* La3Nb2Ge2 [Pmma]: r²SCAN formation energy -0.5 eV per atom
* manganese monogermanide [P6₃/mmc, hexagonal], ISPIN = 1: r²SCAN formation energy 0.3 eV per atom
* Ta₃Nb₂Ir₁₅ [R3̄m, rhombohedral]: r²SCAN formation energy -0.7 eV per atom
* La₂AlO₄ [P6₃/mmc, hexagonal]: r²SCAN formation energy -3.2 eV per atom
* Li₃MgMn₄SiAs₃ [Pmm2, orthorhombic]: r²SCAN formation energy -0.6 eV per atom
* ZnCr4N3 [C2/m]: r²SCAN formation energy -0.6 eV per atom
* La2O3 [R32]: r²SCAN formation energy -3.5 eV per atom; vs experimental value: La2O3 (A-type hexagonal, P-3m1): formation enthalpy -1790 kJ/mol (298 K)
* MnCo2CuInSi [P4mm]: r²SCAN formation energy -0.3 eV per atom
* Mn₂Ti₃N₅ [I4/mmm, tetragonal]: r²SCAN formation energy -1.4 eV per atom
* Ag₄NiTe₄ [P3̄m1, trigonal]: r2SCAN+rVV10 formation energy 0.0 eV per atom
* Co₂Te₃ [R3̄, rhombohedral]: r2SCAN+rVV10 formation energy -0.1 eV per atom
* Mn₂Si₃O₈ [P1̄, triclinic]: r²SCAN formation energy -2.6 eV per atom
* CaNiMoO4(O2) [P-1]: r2SCAN+U formation energy -1.9 eV per atom
* Mn₆Pd₇Al₅ [P6̄2m, hexagonal]: r²SCAN formation energy -0.6 eV per atom
* Ta₃Ni₂Ga [C2/m, monoclinic]: r²SCAN formation energy -0.3 eV per atom
* Co₃Ni₄Pt [Pmmm, orthorhombic]: r²SCAN formation energy 0.0 eV per atom